First-principles data

## monoclinic HfO2(010) between Pt(111) electrodes, Pt atom (bonded to 9 Pt at 2.69 to 3.02 Å and 2 Hf at 3.13 to 3.29 Å; 0.3 Å outside the electrode's outer plane) in a stack
LAK ΔSCF on r2SCAN geometries results
remark: atoms' shifts narrowly missed their lab check; one small model of the interface
core-level Pt 4f binding-energy shift (relative to the mean line inside the electrode): -0.09 eV

## amorphous Al2O3 sandwiched between two Pt(111) electrodes, Pt atom (bonded to 9 Pt at 2.70 to 2.92 Å; in the electrode's outer plane) in a stack
PBEsol ΔSCF on r2SCAN geometries results
remark: atoms' shifts narrowly missed their lab check; one small model of the interface
core-level Pt 4f binding-energy shift (relative to the mean line inside the electrode): -0.46 eV
initial-state part of the Pt 4f shift (relative to the mean line inside the electrode): -0.50 eV
final-state (screening) part of the Pt 4f shift (relative to the mean line inside the electrode): 0.04 eV

## beta-Si3N4, platinum at an interstitial site, charge -2, atom: Pt with 5 Si at 2.47 to 3.10 Å and 9 N at 2.65 to 2.97 Å, part of the defect
r2SCAN ΔSCF results
remark: such values missed their lab check, which had only other elements
core-level Pt 4f binding-energy shift (relative to Pt on Si's site at charge 0): -5.16 eV
initial-state part of the Pt 4f shift (relative to Pt on Si's site at charge 0): -5.55 eV
final-state (screening) part of the Pt 4f shift (relative to Pt on Si's site at charge 0): 0.39 eV

## amorphous ZrO2 sandwiched between two Pt(111) electrodes, Pt atom (bonded to 9 Pt at 2.73 to 2.83 Å; in the electrode's outer plane) in a stack
PBEsol ΔSCF on r2SCAN geometries results
remark: atoms' shifts narrowly missed their lab check; one small model of the interface
core-level Pt 4f binding-energy shift (relative to the mean line inside the electrode): -0.21 eV
initial-state part of the Pt 4f shift (relative to the mean line inside the electrode): -0.38 eV
final-state (screening) part of the Pt 4f shift (relative to the mean line inside the electrode): 0.17 eV